Simulation summary

We ran r2SCAN on tetragonal ordered LiZnGa$_{0.5}$Al$_{0.5}$As$_{2}$ in #121 and found that its K$_{0}$ is 64 GPa.